Computed values

CaO₈Tc₂ (P3̄m1); r2SCAN meta-GGA; calculated density: 3.01 g cm⁻³; E_hull (compound itself excluded from the hull): -138 meV per atom; cohesive energy of the solid: 5.33 eV/atom
CuGaS₃Si₃Zn (C2/m); r²SCAN+rVV10; incompressibility: 84 GPa
Al₄Ba₆Mg₁₉ (F4̄3m); BEEF-vdW; calculated energy gap: 0.00 eV
PrPtGa2 (Cmcm), (010) surface; r2SCAN meta-GGA; WF: 2.82 eV
Al₃₀HfMnO₄₈ (P1); r2SCAN meta-GGA (remark: the magnetic order is undecided); max. atomic moment: 4.05 Bohr magnetons; saturation magnetic polarisation J_s: 0.09 T; E(lowest non-FM order) − E(FM): 0.0 meV per magnetic atom
Fe₂Hg₂Ti₃ (I4/mmm); r2SCAN meta-GGA; calculated density: 9.60 g cm⁻³; E_hull (compound itself excluded from the hull): 49 meV per atom; cohesive energy of the solid: 3.59 eV/atom; DOS at E_F: 0.73 per eV per atom
calcite-type scandium orthoborate, (101̄4) surface; r2SCAN meta-GGA; IP: 7.10 eV
GeLa₂NiO₆ (R3̄); r²SCAN+U; formation enthalpy: -2.82 eV/atom